r2SCAN+rVV10 run on BiInTeS2 (P21/m) finished: electron effective mass along a direction 4° from [10−1] = 0.20 m₀, me*[010] = 0.48 m₀, electron effective mass along a direction 5° from [101] = 0.80 m₀
r²SCAN run on CsRh(SO4)2 (P-3) finished: electron effective mass in the ab plane = 19 m₀
r2SCAN+rVV10 run on C15H9NO4S (P-1) finished: conduction-band effective mass at 12° from the a axis = 1.9 m₀, electron effective mass at 9° from the b axis = 3.1 m₀
r2SCAN+U run on Ra3Nb2VO9 (P-3m1) finished: electron effective mass in the ab plane = 0.98 m₀, conduction-band effective mass along c = 1.4 m₀